Si hopping along O-Si⁴⁺-O in amorphous SiO2, model A (around 79: Si-O-Si 137° and 138°) at -3.0% strain
functional: PET-MAD (a learned potential)
energy change in the hop: 0.453 eV
migration barrier: 1.52 eV

N hop via O–Si⁴⁺–O in a-SiO2 (model B, site 140, θ(Si–O–Si) = 164°, 145°)
functional: PET-MAD (a learned potential)
energy change in the hop: -0.447 eV
migration barrier: 2.57 eV

S hopping along Sn(for Si³⁺)-Se(for O)-Ge(for Si⁴⁺) at a Si(111)/SiO2 interface, model A (across 20: Si-O-Si 140°)
functional: PET-MAD (a learned potential)
energy change in the hop: 0.0587 eV
migration barrier: 0.229 eV

elementary phosphorus diffusion step from O to O past Si⁴⁺ at the interface of SiO2 with (111)-oriented silicon (structural model A, site 36, Si-O-Si bridges of 159° and 132°)
functional: PET-MAD (a learned potential)
energy change in the hop: 0.813 eV
migration barrier: 2.19 eV

aluminum jump along Ge-O-Si(IV), with Ge replacing Si(III), across the 159° Si-O-Si linkage no. 40 in model A of the Si(111)–SiO2 interface
functional: r²SCAN (CP2K, on a learned potential's structure, spin orbit: False)
energy change in the hop: 1.12 eV
migration barrier: 1.48 eV

S jump via Si3+–O–Si4+ in Si(110)–SiO2 interface model C (crossing site 12, ∠Si–O–Si = 136°, strain ε = -0.1%)
functional: r²SCAN (CP2K, relaxed)
energy change in the hop: -0.149 eV
migration barrier: 0.872 eV

S hop O → Si⁴⁺ → NH in model E of a-SiO2 with NH substituted for O (around 31, Si–O–Si angles 120° and 120°)
functional: HSE06 (VASP, on a learned potential's structure)
energy change in the hop: -0.291 eV
migration barrier: 1.53 eV

Se hopping along Si⁴⁺-N(for O)-Ge(for Si⁴⁺) in amorphous SiO2, model B (across 2: Si-O-Si 117°)
functional: HSE06
energy change in the hop: -0.476 eV
migration barrier: 0.323 eV

amorphous SiO2 model A with Cs migrating along NH-Si(IV)-O around site 116 (NH substituted for one O, Si-O-Si angles 154° and 141°)
functional: r²SCAN (CP2K, on a learned potential's structure)
energy change in the hop: 1.34 eV
migration barrier: 4.34 eV

phosphorus diffusing across Si³⁺–O–Ge bridge 6 (Ge on a Si³⁺ site, ∠Si–O–Si = 137°) in model B of the Si(001)/SiO2 interface
functional: PET-MAD (a learned potential)
energy change in the hop: -0.145 eV
migration barrier: 0.341 eV

one oxygen atom moving along the Ge-CH2-Si⁴⁺ linkage (one Si⁴⁺ replaced by Ge, the bridging O by CH2) in an amorphous SiO2 network containing one O vacancy (across 37, 147° Si-O-Si angle)
functional: PET-MAD (a learned potential)
energy change in the hop: -0.937 eV
migration barrier: 2.42 eV

Sb migration along the Si⁰-Si¹⁺-O path at the Si(111)/SiO2 interface (model A, entry 40: Si-Si bond length 2.33 Å, Si-O-Si bond angle 140°) under +5.0% strain
functional: r²SCAN (CP2K, on a learned potential's structure, spin orbit: False)
energy change in the hop: 1.38 eV
migration barrier: 1.85 eV

Ga jump along O-Sc-O, with Sc replacing Si⁴⁺, at the model C Si(110)/SiO2 interface (around site 7, ∠Si-O-Si = 132° and 155°)
functional: PET-MAD (a learned potential)
energy change in the hop: 0.951 eV
migration barrier: 0.953 eV

atom of arsenic migrating across linkage 30 (Si²⁺-O-Si³⁺, bond angle of 171 degrees) at a rough, +6.0%-strained interface between Si(001) and SiO2
functional: HSE06
energy change in the hop: 0.00260 eV
migration barrier: 1.84 eV

Be diffusion via the O-Ge-O path around site 8 in SiO2/Si(110) interface model B at a strain of -4.0% (Ge on a Si⁴⁺ site, Si-O-Si bond angles of 129° and 139°)
functional: PET-MAD (a learned potential)
energy change in the hop: 3.20 eV
migration barrier: 3.35 eV

zinc migrating along the Si(0)-Si(III)-O linkage at the interface between (111) silicon and SiO2 (model E, entry 33, 2.43 Å Si-Si bond, 131° Si-O-Si bridge angle)
functional: PET-MAD (a learned potential)
energy change in the hop: 1.83 eV
migration barrier: 2.53 eV